First-principles data

| Compound | Symmetry | Functional | Result | measured |
|---|---|---|---|---|
| Cs2Sn2O3 | Pmmn, no. 59 | r²SCAN+rVV10 | D_calc 5.15 g cm⁻³; cohesive energy (E_coh) 4.06 eV atom⁻¹ | Cs2Sn2O3 (orthorhombic, Pnma): density 4.84 g/cm³ |
| BaAg4S3 | P-1, no. 2 | r²SCAN+rVV10 | D_calc 6.08 g cm⁻³; cohesive energy (E_coh) 3.69 eV atom⁻¹ | - |
| Ca3Au2Si2 | Imm2, no. 44 | DFT (r2SCAN) | D_calc 5.63 g cm⁻³; energy relative to competing phases 68 meV/atom; cohesive energy (E_coh) 3.88 eV atom⁻¹; electronic DOS g(EF) 0.58 per eV per atom | - |
| LaTh2 | P6/mmm, no. 191 | DFT-PBE | D_calc 9.64 g cm⁻³; energy relative to competing phases 170 meV/atom; cohesive energy (E_coh) 5.43 eV atom⁻¹; electronic DOS g(EF) 2.31 per eV per atom | - |
| BaCe2Rh6 | P-3m1, no. 164 | DFT-PBE | D_calc 10.10 g cm⁻³; energy relative to competing phases 12 meV/atom; cohesive energy (E_coh) 5.54 eV atom⁻¹; electronic DOS g(EF) 1.15 per eV per atom | - |
| Li2BaCaH6 | P4/mmm | DFT (r2SCAN) | D_calc 2.94 g cm⁻³; cohesive energy (E_coh) 2.69 eV atom⁻¹ | - |
| Ca2Pd2H | I4/mmm, no. 139 | DFT (r2SCAN) | D_calc 5.50 g cm⁻³; cohesive energy (E_coh) 3.58 eV atom⁻¹; electronic DOS g(EF) 0.289 per eV per atom | - |
| NdMgNi2 | Pmma, no. 51 | DFT (r2SCAN) | D_calc 6.35 g cm⁻³; energy relative to competing phases 25 meV/atom; electronic DOS g(EF) 0.76 per eV per atom | - |
| YCoGa2 | Cmcm, no. 63 | DFT (r2SCAN) | D_calc 6.92 g cm⁻³; energy relative to competing phases 75 meV/atom; cohesive energy (E_coh) 4.14 eV atom⁻¹; electronic DOS g(EF) 0.61 per eV per atom | - |
| Th2Rh2In | P4/mbm | DFT (r2SCAN) | D_calc 11.41 g cm⁻³; energy relative to competing phases -14 meV/atom; cohesive energy (E_coh) 5.96 eV atom⁻¹; electronic DOS g(EF) 0.56 per eV per atom | - |
| Li3OBr | Cmcm | DFT (r2SCAN) | D_calc 2.81 g cm⁻³; energy relative to competing phases 75 meV/atom; cohesive energy (E_coh) 3.59 eV atom⁻¹ | - |
| YGaHf2Se6 | P-31m, no. 162 | r²SCAN+rVV10 | D_calc 6.23 g cm⁻³; energy relative to competing phases 96 meV/atom; cohesive energy (E_coh) 5.14 eV atom⁻¹ | - |